formula	case	functional	remark	result
OH-terminated amorphous Al₂O₃ (7.2 OH nm⁻²)	reaction MoCl5 → MoCl4* + Cl* at a full inhibitor layer of 1,3-diisopropylimidazol-2-ylidene (bound by IiPr → IiPr*; 0.9 per nm²), 1.11 nm² supercell	r2SCAN+rVV10	not checked against measurements; from a constrained structure, not a true saddle; one patch of a glass that a learned potential made; the slab has a lower form	apparent activation energy relative to the separated reactants -1.08 eV; activation barrier relative to the adsorbed state 1.00 eV; E_TS(inhibited) − E_TS(uninhibited), each at its best site 0.68 eV
amorphous-phase AlN	reaction Al-N + H2O → Al-OH + H-N of one molecule with one Al-N bond, at one 2.04 Å bond chosen for a low-lying TS, where the attacked Al has 4 N neighbors and the leaving N has 4 Al, at 87°, 114° and 116° to the bond	r2SCAN+rVV10	barely checked against measurements; a learned potential made the glass; probably about 0.2 eV too low, to judge by coupled cluster on molecules; the search is unsure in glasses with a metal	E(TS) − E(free molecule) − E(empty glass) 0.18 eV; activation energy relative to the molecule's lowest-energy state next to the bond 0.14 eV
OH-terminated amorphous SiO₂ (4.1 OH nm⁻²)	reaction O-H* + MoO2Cl2 → O-MoO2Cl* + HCl at a full inhibitor layer of butyltrihydroxysilane (bound by Si(nBu)(OH)3 + H* → SiC4H11O2* + H2O; 2.8 per nm²), less one molecule per cell,, 1.45 nm² supercell	ωB97M-V//r2SCAN+rVV10	not checked against measurements; one patch of a glass that a learned potential made; the slab has a lower form	apparent activation energy relative to the separated reactants -0.47 eV; activation barrier relative to the adsorbed state 0.58 eV; reaction energy to the adsorbed products, relative to the separated reactants -0.99 eV; reaction energy from the separated reactants to the separated products -0.57 eV
OH-terminated amorphous HfO₂ (6.7 OH nm⁻²)	reaction HfCl4 → HfCl3* + Cl* at a full inhibitor layer of HCOOH (bound by HCOOH + OH* → CHO2* + H2O; 6.7 per nm²), less one molecule per cell,, 1.19 nm² supercell	ωB97M-V//r2SCAN+rVV10	not checked against measurements; from a constrained structure, not a true saddle; one patch of a glass that a learned potential made	apparent activation energy relative to the separated reactants -0.82 eV; activation barrier relative to the adsorbed state 0.56 eV; E_TS(inhibited) − E_TS(uninhibited), each at its best site 1.73 eV